Computed values

PET-OMat-S+D3(BJ) (machine-learned potential) run on ordered W₀.₅Mo₀.₅SeTe in Pm finished: incompressibility = 50 GPa
DFT-PBEsol run on TiNbC₂ in P4/mmm finished: incompressibility = 296 GPa
DFT (LDA) run on CuAu-ordered In₀.₅Ga₀.₅Sb in P4̄m2 finished: incompressibility = 51 GPa
DFT-PBEsol run on Cd₄Hg₂Se₅S in P3m1 finished: incompressibility = 53 GPa
DFT-PBE run on NaCuCl₂ in P3m1 finished: incompressibility = 27 GPa
DFT-PBEsol run on ordered Ga₀.₂Al₀.₈P₀.₆As₀.₄ in R3m finished: incompressibility = 80 GPa
MACE-MPA-0 (machine-learned potential) run on W₄Co₄B₂AsP in Pm finished: incompressibility = 317 GPa
PET-OMAD-S (machine-learned potential) run on ZrTiN in Cmmm finished: incompressibility = 183 GPa
PET-MAD-S 1.6 (machine-learned potential) run on TiVGe₂ in Imm2 (remark: doubtful: it relaxed to a cell whose proportions differ from the given one's by over 8%) finished: incompressibility = 125 GPa
DFT-PBEsol run on cubic perovskite KBiO₃ (remark: doubtful) finished: incompressibility = 105 GPa
PET-MAD-S 1.6 (machine-learned potential) run on ordered In₀.₇₅Ga₀.₂₅As₀.₅Sb₀.₅ in Cm finished: incompressibility = 50 GPa
MACE-MPA-0 (machine-learned potential) run on ZrFe₆Si₃Ge₃ in P3m1 (remark: not the ground state) finished: incompressibility = 152 GPa